r2SCAN+rVV10 predicts that the etch step *Al + *Br → AlBr(g) (the Al is an adatom, and takes Br from the terrace) on (110) surface of RuAl with 1.0 terrace Br per nm² (1.00 nm² cell) (remark: r2SCAN+rVV10's magnetism here may be an artefact) has a zero-point correction to the activation barrier of -0.01 eV and a zero-point correction to the reaction energy (to the separated products) of -0.05 eV. r2SCAN+rVV10 gives the reaction O-H* + HfI4 → O-HfI3* + HI (first ligand exchange) on hydroxylated α-Al2O3(0001) with 15.3 bridging OH/nm² (1.37 nm² cell) (remark: a more strongly bound state lies off this path) a zero-point correction to the activation barrier (from the adsorbed state) of -0.21 eV and a zero-point correction to the adsorption energy before reaction of 0.00 eV. r2SCAN+rVV10 gives the etch step (*Si)2(*SiH)CF + HF(g) → (*Si)2CHF + *SiHF (HF breaking the C-Si dimer bond; C in place of the reacting Si atom) on dimerized Si(100)-(2×1) with one terminal Si-H bond per dimer atom (1.18 nm² cell) a zero-point correction to the activation barrier (from the adsorbed state) of -0.07 eV, a zero-point correction to the transition-state energy (relative to the separated reactants) of 0.00 eV, a zero-point correction to the adsorption energy before reaction of 0.07 eV and a zero-point correction to the reaction energy (from the separated reactants to the product) of 0.13 eV. r2SCAN+rVV10 predicts that the reaction O-H* + SnBr4 → O-SnBr3* + HBr (first ligand exchange) on OH-covered wurtzite ZnO(0001) with 5.6 bridging OH groups per nm² (1.08 nm² cell) (remark: the polar slab has an unscreened field; the saddle covers only a later part of the step; the saddle may be that of another motion) has a zero-point correction to the activation barrier (from the adsorbed state) of -0.16 eV and a zero-point correction to the transition-state energy (relative to the separated reactants) of -0.11 eV. r2SCAN+rVV10 predicts that the etch step (*O)3Si(OH) + HF(g) + HF(g) → (*O)3SiF + HF(g) + H2O(g) (HF replacing OH, with a second HF as the proton's relay) on a-SiO2 with a free-OH surface coverage of 1.4 groups/nm² (at the Si that starts bonded to O at 1.62, O at 1.63, O at 1.65 and O at 1.66 Å, whose 1.62 Å bond breaks, 1.45 nm² cell) (remark: one patch of a glass that a learned potential made; one site of one small amorphous model; the surface is metastable, as it has a lower form) has a zero-point correction to the activation barrier (from the adsorbed state) of 0.05 eV, a zero-point correction to the transition-state energy (relative to the separated reactants) of 0.19 eV, a zero-point correction to the co-adsorption energy of both molecules before reaction of 0.15 eV and a zero-point correction to the reaction energy (from the separated reactants to the separated products) of 0.02 eV. r2SCAN+rVV10 gives the reaction N2H4 → NH2* + NH2* (dissociative adsorption) on clean iridium (111) surface (1.02 nm² cell) a zero-point correction to the activation barrier (from the adsorbed state) of -0.11 eV, a zero-point correction to the transition-state energy (relative to the separated reactants) of -0.01 eV, a zero-point correction to the adsorption energy before reaction of 0.10 eV and a zero-point correction to the reaction energy (from the separated reactants to the product) of -0.08 eV. r2SCAN+rVV10 predicts that the reaction SiH2Cl* → SiHCl* + H* (decomposition of an adsorbed fragment; the group's H moves to a surface Si atom that is three or more bonds from its site, and its Si atom bonds to a surface Si atom that is two bonds from its site) at the two atoms of one dimer (Si-SiH2Cl and Si-Cl) on otherwise bare Si(001)-(2×1) with one Ge atom immediately beneath the site (2.36 nm² cell) (remark: a bare dimer is flat rather than buckled in some state; its electronic state is in doubt) has a zero-point correction to the activation barrier of -0.10 eV. r2SCAN+rVV10 gives the ligand transfer F* + Si(CH3)4 → CH3* + SiF(CH3)3, which hands CH3 to a top Hf atom (originally bonded to 6 F) on amorphous HfF4 (1.39 nm² cell) (remark: one site of one small amorphous model) a zero-point correction to the activation barrier (from the adsorbed state) of 0.00 eV, a zero-point correction to the transition-state energy (relative to the separated reactants) of 0.00 eV, a zero-point correction to the adsorption energy before reaction of 0 eV and a zero-point correction to the reaction energy (from the separated reactants to the separated products) of -0.04 eV. r2SCAN+rVV10 predicts that the reaction Sn (adatom) + Si (top layer) → Sn (top layer) + Si (adatom) (an adatom's exchange into the top layer) on unpassivated, adsorbate-free Si(001) surface, 2×1 (2.36 nm² cell) (remark: a bare dimer is flat rather than buckled in some state; a structure isn't fully relaxed; its electronic state is in doubt) has a zero-point correction to the activation barrier of -0.02 eV. r2SCAN+rVV10 gives the ligand transfer F* + SiCl4 → Cl* + SiFCl3, which hands Cl to the added Al atom (originally bonded to 5 F) on α-AlF3(01-12) with an added AlF3 monomer (1.92 nm² cell) a zero-point correction to the activation barrier (from the adsorbed state) of -0.02 eV, a zero-point correction to the transition-state energy (relative to the separated reactants) of 0.00 eV and a zero-point correction to the adsorption energy before reaction of 0.03 eV. r2SCAN+rVV10 predicts that the reaction NMe2* → MeN=CH2* + H* (ligand's decomposition on a metal; following HNMe2 → NMe2* + H) on clean rhodium (111) surface (0.99 nm² cell) (remark: r2SCAN+rVV10's magnetism here may be an artefact) has a zero-point correction to the activation barrier of -0.12 eV and a zero-point correction to the reaction energy of -0.12 eV. r2SCAN+rVV10 predicts that the reaction Mg(C5H5)2(g) + H* → MgC5H5* + C5H6(g) (exchange with a surface group; the molecule's C atom bonds to the surface group's H atom, and the rest of the molecule stays on the surface) at a surface P atom on H-covered InP(001)-2×2 (one H on each dimer, 1.39 nm² cell) has a zero-point correction to the activation barrier (from the adsorbed state) of -0.08 eV, a zero-point correction to the transition-state energy (relative to the separated reactants) of -0.09 eV, a zero-point correction to the adsorption energy before reaction of -0.01 eV and a zero-point correction to the reaction energy (from the separated reactants to the separated products) of 0.03 eV. r2SCAN+rVV10 gives the reaction Si3H8(g) → Si2H5* + SiH3* (dissociative adsorption) at two bonded surface atoms (bare Ge and bare Ge) on otherwise hydrogen-terminated Ge(110) surface (1.36 nm² cell) a zero-point correction to the activation barrier (from the adsorbed state) of -0.04 eV, a zero-point correction to the transition-state energy (relative to the separated reactants) of -0.02 eV, a zero-point correction to the adsorption energy before reaction of 0.02 eV and a zero-point correction to the reaction energy (from the separated reactants to the product) of 0.06 eV. r2SCAN+rVV10 gives the etch step (*N)2SiF2 + CHF3(g) → (*N)SiF3 + *N(CHF2) (CHF3 breaking the Si-N back bond; once the site has reacted with 1 HF) on amorphous Si3N4 with 4.3 × 10¹⁴ F/cm² and 4.3 × 10¹⁴ NH/cm² (at the Si that starts bonded to F at 1.58, F at 1.58, N at 1.72 and N at 1.74 Å, whose 1.72 Å bond breaks, 1.16 nm² cell) (remark: one patch of a glass that a learned potential made; one site of one small amorphous model; the surface is metastable, as it has a lower form) a zero-point correction to the activation barrier (from the adsorbed state) of -0.06 eV, a zero-point correction to the transition-state energy (relative to the separated reactants) of -0.05 eV and a zero-point correction to the adsorption energy before reaction of 0.01 eV. r2SCAN+rVV10 predicts that the reaction Ru(EtCp)2 → C14H17Ru* + H* (dissociative adsorption) on (2×2)-O/Ru(0001) with 1/4 ML of O at hcp sites (1.01 nm² cell) has a zero-point correction to the activation barrier (from the adsorbed state) of -0.16 eV, a zero-point correction to the transition-state energy (relative to the separated reactants) of -0.17 eV, a zero-point correction to the adsorption energy before reaction of -0.01 eV and a zero-point correction to the reaction energy (from the separated reactants to the product) of -0.13 eV. r2SCAN+rVV10 predicts that the etch step *MoO + *O → MoO2(g) (the Mo is an adatom, and takes O from the terrace) on Mo(110) with 8.0 O/nm² on the terrace (1.12 nm² cell) has a zero-point correction to the activation barrier (from the start of the path) of -0.04 eV. r2SCAN+rVV10 predicts that the reaction SiH2* → SiH* + H* (decomposition of an adsorbed fragment; the group's H moves to a surface Ge atom that is bonded to its site) bridging neighbouring atoms of two dimers in one row (Ge and Sn) on clean Ge(001)-(2×1) apart from the reaction site (2.56 nm² cell) (remark: the surface rearranged as it relaxed) has a zero-point correction to the activation barrier (from the start of the path) of -0.06 eV. r2SCAN+rVV10 predicts that the etch step *NbBr + *Br → NbBr2(g) (the Nb is an adatom, and takes Br from the terrace) on Nb(110) with 0.8 Br/nm² on the terrace (1.23 nm² cell) has a zero-point correction to the activation barrier of -0.01 eV. r2SCAN+rVV10 gives the reaction NH3(g) → NH2* + H* (dissociative adsorption; NH2 goes to the Al adatom and H to the N rest atom) at an adatom and the nearest rest atom (bare Al and bare N) on clean AlN(000-1)-(2×2) with Al adatoms (1.00 nm² cell) a zero-point correction to the activation barrier (from the adsorbed state) of -0.14 eV, a zero-point correction to the transition-state energy (relative to the separated reactants) of -0.02 eV, a zero-point correction to the adsorption energy before reaction of 0.13 eV and a zero-point correction to the reaction energy (from the separated reactants to the product) of 0.05 eV. r2SCAN+rVV10 gives the etch step *AlBr + *Br → AlBr2(g) (the Al is an adatom, and takes Br from the terrace) on (110) surface of NiAl with 1.1 terrace Br per nm² (0.92 nm² cell) a zero-point correction to the activation barrier of -0.01 eV. r2SCAN+rVV10 gives the reaction H(g) + CH3* → CH2* + H2(g) (abstraction by a radical) at a surface C atom at a step's edge on otherwise H-passivated 4H-SiC(0001) surface with bilayer-high steps (a neighbouring C bears H, 2.62 nm² cell) a zero-point correction to the activation barrier (from the adsorbed state) of -0.08 eV, a zero-point correction to the transition-state energy (relative to the separated reactants) of -0.06 eV, a zero-point correction to the adsorption energy before reaction of 0.02 eV and a zero-point correction to the reaction energy (from the separated reactants to the separated products) of -0.11 eV. r2SCAN+rVV10 predicts that the etch step CF3I(g) → CF3 (on 1 Hf and 1 O) + I (on 2 Hf) (CF3I breaking its C-I bond) on bare m-HfO2(-111) surface (1.31 nm² cell) has a zero-point correction to the activation barrier (from the adsorbed state) of -0.03 eV, a zero-point correction to the transition-state energy (relative to the separated reactants) of -0.01 eV, a zero-point correction to the adsorption energy before reaction of 0.02 eV and a zero-point correction to the reaction energy (from the separated reactants to the product) of 0.07 eV. r2SCAN+rVV10 gives the etch step *TaCl3 + *Cl → TaCl4(g) (the Ta is an adatom, and takes Cl from the terrace) on Ta(110) with 3.3 Cl per nm² on its terrace (1.23 nm² cell) (remark: a structure isn't fully relaxed; its electronic state is in doubt) a zero-point correction to the activation barrier of -0.01 eV. r2SCAN+rVV10 gives the reaction O-H* + O-W(NtBu)2(NMe2)* → (O)2W(NtBu)2* + HNMe2 (later ligand exchange; following O-H* + W(NtBu)2(NMe2)2 → O-W(NtBu)2(NMe2)* + HNMe2; the grafted W is bonded to one O and one OH of the surface) on a-InGaZnO4 with 6.9 OH/nm² (1.16 nm² cell) (remark: one patch of a glass that a learned potential made) a zero-point correction to the activation barrier of -0.11 eV and a zero-point correction to the reaction energy (to the separated products) of -0.05 eV.